Calculated properties

According to DFT (r2SCAN), Cr3TlB4 (Pmmm, orthorhombic) has an average DOS within approximately ±0.2 eV of the Fermi level of 0.509 states/eV per atom, a DOS spin polarization near EF of 40.91 % and a largest local magnetic moment (spin contribution) of 2.623 μB. At the DFT (PBE) level, δ′-LiAl3 (Pm-3m) shows an average DOS within approximately ±0.2 eV of the Fermi level of 0.325 states/eV per atom and a mean carrier speed at the Fermi energy of 11.55 10⁵ m/s. At the SCAN level, Ti2PdZn (P4/mmm, tetragonal) shows an average DOS within approximately ±0.2 eV of the Fermi level of 0.940 states/eV per atom and a mean carrier speed at the Fermi energy of 2.893 10⁵ m/s. At the PW91 level, CrBiMoSb3 (Pm, monoclinic) (+2.4% uniaxial strain along [100]) shows an average DOS within approximately ±0.2 eV of the Fermi level of 0.445 states/eV per atom, a DOS spin polarization near EF of -24.06 % and a largest local magnetic moment (spin contribution) of 3.597 μB. According to DFT (PBE), Ta6AgAl (Pm-3, cubic) (-0.75% biaxial strain in the (001) plane) has an average DOS within approximately ±0.2 eV of the Fermi level of 1.328 states/eV per atom. According to DFT (PBEsol), GaGe (F-43m, cubic) has an average DOS within approximately ±0.2 eV of the Fermi level of 0.573 states/eV per atom, a mean carrier speed at the Fermi energy of 7.694 10⁵ m/s, an elastic modulus C11 of 54.67 GPa, an elastic modulus C12 of 57.82 GPa and an elastic modulus C44 of 0.70 GPa. According to DFT (PBE), GaSc2BBi4 (P3m1, trigonal) (remark: doubtful) has an average DOS within approximately ±0.2 eV of the Fermi level of 0.164 states/eV per atom. According to DFT (PBEsol), a sheet of NbSSe (+1.5% uniaxial strain in its plane, at right angles to a shortest lattice vector) has an average DOS within approximately ±0.2 eV of the Fermi level of 0.897 states/eV per atom, a strain energy Es of 1.736 meV atom⁻¹ and a uniaxial stress (tension positive) of 1.309 N/m. At the DFT (PBEsol) level, W7Mo (C2/m, monoclinic) shows an average DOS within approximately ±0.2 eV of the Fermi level of 0.494 states/eV per atom. At the DFT (PBEsol) level, LiHfZr2 (Pmm2, orthorhombic) (at 1.5 GPa) shows an average DOS within approximately ±0.2 eV of the Fermi level of 1.188 states/eV per atom. According to GFN1-xTB (tight binding), GeSi7 (R3, rhombohedral) (+3.38% shear strain between [1-100] and [0001]) has an average DOS within approximately ±0.2 eV of the Fermi level of 0.125 states/eV per atom, a strain energy Es of 3.379 meV atom⁻¹ and a τ of 1.532 GPa. According to DFT (LDA), MnFe3Co2Ni2 (Fmmm, orthorhombic) (+1% biaxial strain in the (001) plane) has an average DOS within approximately ±0.2 eV of the Fermi level of 1.158 states/eV per atom, a DOS spin polarization near EF of -63.11 % and a largest local magnetic moment (spin contribution) of 3.063 μB.